{"formula": "Sc3B5C", "sg": "P-62m", "xc": "DFT-r2SCAN", "volume [Å³/atom]": 9.7}
{"formula": "SnBi2Sb2", "sg": "P-3m1", "case": "no spin", "xc": "r2SCAN+rVV10", "volume [Å³/atom]": 32.1}
{"formula": "Ca2CuTaO6", "sg": "P21/c", "xc": "r2SCAN+U", "volume [Å³/atom]": 11.4}
{"formula": "Sc2NiCu", "sg": "Fm-3m", "xc": "DFT-r2SCAN", "volume [Å³/atom]": 16.2}
{"formula": "BaHf2N3", "sg": "P-3m1", "xc": "DFT-r2SCAN", "volume [Å³/atom]": 14.2}
{"formula": "BaBi3O4SeI", "sg": "C2/m", "xc": "DFT-r2SCAN", "volume [Å³/atom]": 23.3}
{"formula": "RbMo3Te3", "sg": "P63/m", "xc": "DFT-r2SCAN", "volume [Å³/atom]": 28.7}
{"formula": "SrAl2GeO6", "sg": "P21/c", "xc": "DFT-r2SCAN", "volume [Å³/atom]": 11.5}
{"formula": "FeGaRh2O6", "sg": "Pc", "xc": "r2SCAN+U", "volume [Å³/atom]": 9.9}
{"formula": "Ba3WO6", "sg": "I41/a", "xc": "r2SCAN+U", "volume [Å³/atom]": 16.3}
{"formula": "Lu3Se2S2", "sg": "C2/m", "xc": "r2SCAN+rVV10", "volume [Å³/atom]": 23.3}
{"formula": "TiSn2SiO6", "sg": "R3m", "xc": "DFT-HSE06", "volume [Å³/atom]": 11.2}
{"formula": "HgGa4As4Te", "sg": "P1", "xc": "r2SCAN+rVV10", "volume [Å³/atom]": 24.6}
{"formula": "Mg3GeTe", "sg": "R3m", "xc": "r2SCAN+rVV10", "volume [Å³/atom]": 26.6}
{"formula": "Ra2YBiO6", "sg": "Fm-3m", "xc": "DFT-r2SCAN", "volume [Å³/atom]": 16.4}
{"formula": "Fe8Al18Si5", "sg": "R-3", "xc": "DFT-r2SCAN", "volume [Å³/atom]": 13.4}